First-principles data

Formula  Case  Method  Rise in potential energy 74.69 fs into the simulation [eV]  Rise in potential energy 94.27 fs into the simulation [eV]  Rise in potential energy 114.07 fs into the simulation [eV]  Rise in potential energy 131.67 fs into the simulation [eV]
pristine Si(100) in the p(2×2) buckled-dimer reconstruction after an uptake of 1.7 H atoms nm⁻²  recoil ejection of SiH from the surface, kick along the outward normal to the group SiH as a whole, which has 3 Si-Si bonds to the surface and whose Si lies 1.38 Å below the highest atom, 1.18 nm² cell at 0 K, one trajectory after a recoil of 9.505 eV  r2SCAN molecular dynamics  6.97  7.38  7.37  7.25